Calculated properties

Formula & Space group & System & Functional & Work function φ [eV] \\
\hline
Ru$_4$Pt$_2$Ga$_7$ (0 0 1) & I4/mmm & - & r2SCAN & 3.36 \\
L12 yttrium trialuminide (2 1 1) & Pm$\bar{3}$m & - & r2SCAN & 3.79 \\
YPdIn$_2$ (0 1 0) & Cmcm & another cut & r2SCAN & 4.30 \\
K$_2$Pt$_8$P (1 4 0) & Amm2 & - & PBEsol & 4.30 \\
Hf$_3$TaWSi$_3$N (10$\bar{1}$1) & P$\bar{3}$1m & - & PBEsol & 3.86 \\
Hf6MnOs5 & Immm & (100) surface, no spin & r2SCAN & 4.55 \\
Hf$_2$TaAlC$_2$ (10$\bar{1}$0) & P6$_3$/mmc & - & r2SCAN & 3.81 \\
BaAu$_4$In$_4$ (1 0 3) & P4$_2$/nmc & - & r2SCAN & 3.82 \\
ReFeB4 & Pmma & (011) surface & PBEsol & 4.94 \\
ordered NiGe$_{0.125}$Si$_{0.875}$ (1 $\bar{1}$ 0) & P$\bar{1}$ & no spin & r2SCAN & 4.57 \\
Mg$_2$RuSi$_2$ (2 0 $\bar{1}$) & C2/m & - & r2SCAN & 3.51 \\
Zr$_2$S (1 0 2) & Pnma & - & r2SCAN+rVV10 & 3.44 \\
Ti3AuGa2C2 & P63/mmc & (0001) surface & r2SCAN & 4.26 \\
TiTa$_3$Re$_4$ (10$\bar{1}$0) & R$\bar{3}$m & - & r2SCAN & 4.13 \\
Mn$_6$SiB$_2$ (1 1 0) & Immm & - & r2SCAN & 4.52 \\
TlZr$_2$S$_4$ (0 0 1) & P2$_1$/m & - & r2SCAN & 3.21 \\
V$_6$WRu (1 0 4) & I4/mmm & - & r2SCAN & 3.98 \\
full-Heusler Ni$_2$ZrSn (1 1 1) & - & no spin & r2SCAN & 4.66 \\
La$_4$YON$_4$ (3 1 0) & I4/m & - & r2SCAN+rVV10 & 1.80 \\
La$_3$Cu$_4$Si$_4$ (0 0 1) & Immm & - & r2SCAN & 2.37 \\
A15 V$_3$Sb (3 1 0) & - & - & PBEsol & 4.10 \\
Lu$_2$PtSi$_3$ (10$\bar{1}$1) & P6/mmm & - & r2SCAN & 3.44 \\
ZrZn$_3$ (1 1 0) & Pm$\bar{3}$m & - & r2SCAN & 4.03 \\
V$_2$MoRu (3 3 1) & Fm$\bar{3}$m & - & r2SCAN+rVV10 & 4.27 \\
Ni6IrZn3Ga2 & Pmmm & (311) surface, no spin & r2SCAN & 4.89 \\
Tm$_2$Ni$_3$Si$_5$ (0 1 0) & Ibam & no spin & r2SCAN & 4.37 \\
LaCu$_3$ (0 0 1) & Pmma & - & r2SCAN+rVV10 & 2.94 \\
Er4Mg7Ge6 & C2/m & (100) surface & r2SCAN & 3.14 \\
Zr$_2$Ge$_3$ (0 0 1) & Pmmn & - & r2SCAN & 5.21 \\
HfAu (1 1 0) & P4/nmm & - & PBEsol & 4.47 \\
Zr4CuAl7 & P2/m & (100) surface & r2SCAN & 4.13 \\
Sc$_3$WRe$_5$ (0 3 1) & Imma & - & r2SCAN & 2.95 \\